Computed values

1. AgTaWO6 (Ima2, orthorhombic): the Bethe-Salpeter equation for an X-ray absorption spectrum (on r2SCAN's bands) (remark: at one of O's 4 sites) σ_abs at the first O K-edge XAS peak (BSE) 1.78 Mb